Computed values

| compound | symmetry | system | method | remark | result |
|---|---|---|---|---|---|
| Sn3Ge2Si | P3m1 | neutral silicon-site vacancy (VSi), 24 atoms per supercell, pure elements as reference | DFT (PBEsol) | - | formation energy E_f 0.1 eV |
| La2Pt3Pd3 | P-4m2 | neutral palladium-site vacancy (VPd) (next to 4 La, 4 Pd and 4 Pt), 32 atoms per supercell | DFT-LDA | - | avg. 1NN radial relaxation around the defect (+ outward, − inward) -0.016 angstrom; largest atomic shift in the host crystal 0.083 angstrom |
| Cs2PbCdBrCl5 | Pmmm | - | r2SCAN meta-GGA | - | average volume per atom 34 Å³ per atom |
| CdMnTi2O6 | Pc | - | HSE06 hybrid DFT | not the ground state | computed maximum bandgap in the neighbourhood of the Fermi energy 2.957 eV; computed energy separation between the highest filled and lowest empty states 2.957 eV; maximum local spin moment 4.150 μB |
| SnSi4C5 | Cm | phosphorus dopant on a carbon site (PC) (site 3 of 5), 1 of 15 replaced | MACE-MPA-0 (machine-learned potential) | - | substitution energy 1.4 eV |
| Re2AlB2(110) | Cmmm | slab thickness = 8.8 Å | DFT (PBEsol) | - | WF 4.9 eV |
| ordered Mg<sub>0.6</sub>Zn<sub>0.4</sub>O | Immm | Zn-site B, 1 in 10 | DFT (PBE) | - | substitution energy 1.4 eV |
| LiHg3 | P6_3/mmc | magnesium dopant on a lithium site (MgLi), (0001)-oriented, in-plane biaxial strain of +1.2%, 1 of 6 sites doped | DFT (PBEsol) | - | cell parameter a 6.318 angstrom; c 4.746 angstrom; doped-site bond distance d_avg, averaged over the 12 nearest neighbours 3.089 angstrom; relative change in mean atomic volume 0.764 % |